Computed values

According to rev-vdW-DF2, an ordered monolayer of the phosphonic acid C18H39O3P (R-PO(OH)2 → RPO3* + H2, R = octadecyl) on (0001) face of bare ruthenium (4.54 molecules/nm², 2 per cell) (remark: this kind of calculation missed its lab check) has an adlayer thickness from the outermost atom of the uncoated surface to that of the adsorbates, disregarding hydrogen of 20.5 angstrom.
According to r2SCAN on HSE06 geometries, Tc on Zr's site in monoclinic ZrO2 (P21/c) (charge -1, spin 1, about C1 symmetry, nucleus: O with 3 Zr at 2.09 to 2.16 Å, 2.71 Å from the atom with the most spin) (remark: in a test radical the isotropic part was over 25% off the all-electron value) has a ¹⁷O Fermi contact term of -14.6 MHz and an electron–nuclear dipolar coupling constant T for ¹⁷O (A∥ = A_iso + 2T) of -2.81 MHz.
According to r2SCAN meta-GGA, C on Ge's site next to S on Ge's site in diamond-cubic Ge (Fd-3m) (at the measured lattice, charge 0, atom: C with 3 Ge at 1.94 Å, part of the defect) has a ground-state Bader charge of C of -1.24 e.
According to a collision-limit estimate on ωB97M-V//PBE0-D3(BJ), the gas-phase reaction Al(Me-amd)3 → Al(Me-amd)2 + Me-amd (Me-amd: N,N'-dimethylacetamidinato) (remark: not checked against measurements) has a log10 of an upper bound on the high-pressure rate constant in s⁻¹ at 200 °C of -31.3, a log10 of an upper bound on the high-pressure rate constant in s⁻¹ at 300 °C of -22.1 and a log10 of an upper bound on the high-pressure rate constant in s⁻¹ at 400 °C of -15.6.
According to DD-PBE0 on HSE06 geometries, the V_O-V_O associate in theta-alumina (C2/m, monoclinic) (charge +1, spin 1/2, on the O site with 3 Al at a mean 1.83 Å and the O site with 3 Al at a mean 1.79 Å, about C1 symmetry, nucleus: Al with 2 O at 1.78 to 1.81 Å, with the most spin) (remark: this charge is never the stable one; the sign means little, as η is near 1) has a quadrupole coupling constant CQ(²⁷Al) of 16.3 MHz.
According to PBEsol on r2SCAN geometries, Zr migration by the vacancy mechanism in Pd2Si (P-62m) (on Pd's site, paired with a vacancy of Pd) (remark: the same calculation in r2SCAN missed its lab check; the whole cell distorts, so it may depend on the cell's size) has an Ea for diffusion at constant cv of 1.41 eV.
According to ωB97M-V/SMD//B3LYP-D4, the aqueous reaction of the HF2⁻ ion with GeF3-NHGe(OH)3 (a model cluster for the oxidised surface of germanium nitride) that breaks the Ge–N bond (explicit solvation by 3 further H2O, 1 mol dm⁻³ etchant, by an associative mechanism) (remark: this method missed its lab check) has a ΔE(IM3, adduct) relative to separated reactants of -114.3 kJ mol⁻¹, an electronic energy of the fourth transition state relative to the separated reactants (Ge-F forms and H transfer) of -109.9 kJ/mol, an electronic energy of the adduct formed as the fourth intermediate, taking the reactants at infinite separation as zero of -178.5 kJ mol⁻¹, an electronic energy of the fifth transition state relative to the separated reactants (2 H transfers) of -150.4 kJ/mol, a ΔEel(INT5, adduct) vs. separated reactants of -173.9 kJ mol⁻¹ and an electronic energy of the sixth transition state relative to the separated reactants (Ge-N breaks and H transfer) of -120.7 kJ/mol.
According to r2SCAN meta-GGA, He bound to the Rh vacancy in RhSi (rhodium silicide) (Pnma, orthorhombic) (He with 6 Si and 4 Rh neighbors) has a He vibrational energy ħω (lowest of three modes, frozen host lattice) of 51 meV, a He LVM energy (middle of 3 modes, fixed host) of 70 meV and a highest vibrational mode energy ħω of He (host atoms fixed) of 80 meV.
At the rev-vdW-DF2 level, Cl(ads) on NbSi2(10-12) (Si termination, N precoverage 3.9 nm⁻²) (A = 1.53 nm²) (remark: the surface itself rearranges; the layer rearranges into a lower form than its reference; the search may have missed a lower arrangement of the layer) shows a minimum bond length from adsorbed-species chlorine to surface silicon of 2.19 angstrom and a minimum bond length from adsorbed-species chlorine to surface niobium of 2.65 angstrom.
According to ωB97M-V/SMD//B3LYP-D4 with no outer waters, the water-solvated [Sn(H3SiO4)2(H2O)2] complex (seesaw, singlet, ligand bound by 2 O, protonated at O ×6; ligand, in any protonation state: silicate) has a HOMO level of -9.533 eV, a LUMO energy level (E_LUMO, potentially a diffuse state) of 0.609 eV, an implicit solvation energy of -206.3 kJ mol⁻¹ and a dipole magnitude of 16.74 D.
At the rev-vdW-DF2 level, the reaction Co(Me-amd)2* → Co(CH3NC(CH3)NCH2)(Me-amd)* + H* on Co/Si-terminated CoSi(100) precovered with 3.8 I per nm² (1.56 nm² cell, Me-amd: N,N'-dimethylacetamidinate) (remark: the barrier may be far too high, as the path may not begin at the reactant's lowest pose; the search may have missed a lower arrangement of the layer) shows a length of the breaking C-H bond in the transition state of 1.72 angstrom, a rigid-slab imaginary frequency at the first-order saddle point, given as a positive number of 603 cm⁻¹, a Bader charge on the adsorbate in the transition state (net) of -0.44 e and a zero-point energy correction to the forward activation energy of -0.22 eV.
At the BEEF-vdW on rescaled rev-vdW-DF2 geometries level, the Si/Ti-terminated (131) surface of C54-type TiSi2 containing one Ag-on-Ti point defect 0.6 Å deep (axis convention a < b < c) (remark: the same calculation in rev-vdW-DF2 missed its lab check on pure metals) shows a formation energy of substitutional Ag on the Ti site (referenced to the elemental solids) of 2.30 eV and an E_segr from a like site at 4.6 Å depth to this site (negative if exothermic) of -0.91 eV.
At the r2SCAN ΔSCF on r2SCAN+rVV10 geometries level, an N atom (in C12H33HfN4; bonded to 2 C and Hf; one of 2 alike) of reacted Hf(NEtMe)4 (turned into C12H33HfN4 (with H from the slab, on Ga and O)) on amorphous InGaZnO4 with 6.9 OH groups/nm² (areal coverage of 0.43 per square nanometer) (remark: its lab check passed, but had no case like this; one small patch, and a learned potential made the glass; the surface is metastable, as it has a lower form; other products may be lower) shows a N 1s BE (vs. E_vac of the adsorbate-free surface, one-point calibration to experiment) of 402.05 eV.
According to PBE0-D3(BJ)//ωB97X-D3(BJ), HfI4 + PH3 → Hf(PH2)I3 + HI (gas-phase protonolysis) (remark: the same calculation in ωB97M-V missed its lab check on transition metals' reaction enthalpies) has a ΔH of reaction at 298 K of 126.1 kJ mol⁻¹.
At the HSE06 on r2SCAN geometries level, a Ga atom (bonded to 4 O; 3.18 Å from the defect) at an O vacancy holding one H (charge -1; as H on metal; the missing O was bonded to 1 In and 2 Ga; nearest metals Ga at 1.6 Å, In at 1.7 Å, Ga at 2.1 Å, Ga at 3.2 Å and Ga at 3.8 Å) in amorphous In-Ga-O with In:Ga = 1:2 (remark: such values missed their lab check; a learned potential made the glass; metals trap two of the electrons, and in HSE06 such forms are almost never as stable as charge +1) shows a quadrupole interaction constant C_Q of the ⁷¹Ga nucleus of -12.7 MHz.
At the DFT (PBEsol) level, an α-In2Se3-type single layer of AlInSe2Te whose five atomic planes run Se, Al, Te, In, Se from the bottom up (polarization-flipped form with the fourfold metal on top, at the lattice of the polar form with the fourfold metal at the bottom) (remark: not checked against measurements; the polar form is unstable) shows a VBM relative to the vacuum level above of -4.721 eV and an EC − E_vac,top of -4.156 eV.
At the RPBE//rev-vdW-DF2 level, Al(CH3)Cl2(ads) → AlCl2(ads) + CH3(ads) on Co(0001) (remark: a bond is so stretched that an adsorbate may be little more than its pieces; the barrier may be far too high, as the path may not begin at the reactant's lowest pose; no saddle, as the path falls straight to the products) shows an energy barrier of the proposed pathway from the adsorbed reactant of 0.36 eV.
According to r2SCAN meta-GGA, the recoil ejection of Ga from the surface of bare GaSb(110) (kick along the outward normal to the Ga atom, which has 3 Ga-Sb bonds to the surface and lies 0.77 Å below the highest atom, 1.58 nm² cell at 0 K) (remark: not checked against measurements) has a neutral Ga removal energy at frozen geometry of 4.87 eV.
At the G0W0@ωB97X-D3(BJ)//ωB97X-D3(BJ) level, gaseous InCl3(thf) (name: trichloro(tetrahydrofuran)indium) shows an EB of occupied level 1 (numbered from the HOMO, degenerate levels grouped) of 11.3 eV.
According to r2SCAN ΔSCF on r2SCAN+rVV10 geometries, a surface O atom (bonded to Hf, and to V of the adsorbate; accepting an H bond from O; level with the adsorbate-free surface's top heavy atom) beside the adsorbed product of the step O-H* + VO(OiPr)3 → O-VO(OiPr)2* + iPrOH on OH-terminated m-HfO2(-111) (terminal OH: 2.3 nm⁻², bridging OH: 2.3 nm⁻²) (areal coverage of 0.76 per square nanometer) (remark: its lab check passed, but had no case like this; the product may have lower forms) has an O 1s BE (vs. E_vac of the adsorbate-free surface, one-point calibration to experiment) of 535.43 eV, an oxygen 1s core-electron binding energy shift (ΔCEBE) from the same level in the substrate of 0.23 eV, an O 1s core-level shift excluding final-state screening, relative to the same line of the substrate of 0.42 eV and a final-state component of the O 1s CLS (referenced to the substrate line) of -0.19 eV.
According to r2SCAN+rVV10, polar orthorhombic (Pca21) ZrO2 with Sr on 6.25% of the cation sites and W on 6.25% of the cation sites (stress-free, one quasi-random Zr28Sr2W2O64 cell, lowest unconstrained path found for polarization reversal in 32 formula units) has a volume per cation site (TS) of 34.78 Å3 and a calculated VBM–CBM gap (at the transition state) of 3.06 eV.
At the PBEsol on r2SCAN geometries level, vacancy-assisted Ta migration in OsAl (Pm-3m, cubic) (Al-site substitutional–vacancy pair, vacancy also on the Al site) (remark: the same calculation in r2SCAN missed its lab check) shows an Ea for diffusion at constant cv of 4.95 eV.
At the r2SCAN on HSE06 geometries level, N_B in h-boron nitride (at the measured lattice, charge -1, spin 1/2, about Cs symmetry, nucleus: B with 3 N at 1.45 to 1.48 Å, 2.5 Å from the atom with the most spin, mean of 2 alike) (remark: a lower, rearranged state exists; in a test radical the isotropic part was over 25% off the all-electron value) shows an isotropic component of the boron-11 hyperfine interaction of 12.8 MHz and a b(¹¹B) (A∥ = a + 2b) of 2.40 MHz.
According to PBE0-D3(BJ)/SMD//B3LYP-D4, the transformation of H2O2 plus SiF(OH)3 into H2O plus SiF(OH)2(OOH) under aqueous conditions (1 M undissociated species in pure water, implicit solvent only) (remark: checked against only a few measurements) has a change in Gibbs energy on reaction at 25 °C of 31.6 kJ mol⁻¹.
At the r2SCAN+rVV10 level, the reaction W-O + HF → W-F + H-O of one molecule with one W-O bond in WO3 (amorphous) (at one 1.71 Å bond picked for a low transition state, with the attacked W bonded to 5 O, and the leaving O to 1 W, at the transition state) (remark: a learned potential made the glass; its cells are open ones, with large voids; the attacked bond doesn't fully break; a higher saddle may lie on the way) shows a QTAIM charge of the attacked W center of 2.97 e, a Bader effective charge of the departing O atom of -0.94 e, a Bader charge of the molecule-derived F of -0.78 e and a net atomic charge of the transferred H from Bader analysis of 0.73 e.
At the DD-r2SCAN level, the H_i-Ga_As associate in GaAs (gallium arsenide) (ground-state structure at each charge state q) shows a trace of the relaxation volume tensor for q = -1, EF at the VBM of 10.9 Å3, a defect relaxation volume in charge state -1 at EF = E_CBM of -7.2 Å3, a biaxial strain coefficient of the defect formation energy ((001) plane, tensile positive), lowest value over all orientations, charge state -1, Fermi energy at the valence-band edge of -63 meV/%, a biaxial strain coefficient of the defect formation energy ((001) plane, tensile positive), highest value over all orientations, charge state -1, Fermi energy at the valence-band edge of -56 meV/%, a dE_f/dε for uniaxial stress ∥ [110] (ε > 0 in tension, q = -1, EF = E_VBM, min. over orientations) of -34 meV/% and an upper limit over orientations of the formation energy vs. tensile strain slope, uniaxial stress along [110], charge -1, Fermi energy at the valence band edge of -24 meV/%.
At the PBEsol ΔSCF on r2SCAN+rVV10 geometries level, a C atom (bonded to 3 H and C; one of 8 alike) of intact adsorbed Ti(OiPr)4 on clean (111) surface of iridium (areal coverage of 0.63 per square nanometer) (remark: its lab check passed, but had no case like this) shows an EB(C 1s) (EF = 0, calibrated to one experimental line) of 284.65 eV.
According to PBE0-D3(BJ) on r2SCAN+rVV10 geometries, the reaction Ge-Ge + CH3OH → Ge-OCH3 + H-Ge of one molecule with one Ge-Ge bond in amorphous GeSe (at one 2.6 Å bond picked as typical, with the attacked Ge bonded to 3 Se and 1 Ge, and the leaving Ge to 2 Se and 1 Ge at angles of 94° and 103° to the bond) (remark: a learned potential made the glass) has a calculated Eg (Γ point, unreacted cell without the molecule) of 1.92 eV and a calculated reactant-state energy gap of the cell at the Gamma point (molecule alongside) of 1.94 eV.
At the LAK on r2SCAN geometries level, an O atom (bonded to 3 In and 1 Ga; 3.88 Å from the defect) at interstitial H (charge +1; as a hydroxyl; nearest metals In at 2.5 Å, In at 2.5 Å, Ga at 2.5 Å, Ga at 2.5 Å and In at 2.9 Å) in In-Ga-Zn oxide (amorphous, 2:1:1 metal atomic ratio) (remark: such values missed their lab check; a learned potential made the glass) shows a C_Q(¹⁷O) of 1.44 MHz.
According to HSE06 hybrid DFT, Ga_Ge in ordered GeSe0.25S0.75 (P-1, triclinic) (alloy with ordered site occupancy, 2i crystallographic site with 3 adjacent sulfur atoms, 2.44 Å away on average) (remark: a charge may not be stable; not checked against measurements) has a (+/0) CTL above the VBM of 0.35 eV, a (+/0) CTL below the CBM of 1.29 eV, a (0/−) CTL above the VBM of 0.56 eV and a (0/−) CTL below the CBM of 1.08 eV.
At the optB86b-vdW on r2SCAN geometries level, Fe_Ir in IrAl (Pm-3m, cubic) shows a local magnetic moment on Fe of 0 Bohr magnetons.
At the harmonic transition-state theory on r2SCAN+rVV10//rev-vdW-DF2 level, the reaction HfCp2(NH)Cl* → HfCp2Cl* + NH* on Hf/N-terminated HfN(100) (remark: the same calculation in rev-vdW-DF2 missed its lab check on barriers; a lower path, on which other bonds change too, may exist; the barrier may be too low, as DFT didn't follow the whole path; the barrier may be far too high, as the path may not begin at the reactant's lowest pose) shows a log10 of the forward rate constant in s⁻¹ at 200 °C of -9.2, a log10 of the forward rate constant in s⁻¹ at 300 °C of -5.4, a log10 of the forward rate constant in s⁻¹ at 400 °C of -2.7 and a log10 of the backward rate constant in site⁻¹ s⁻¹ at 300 °C and unit coverages of 1.5.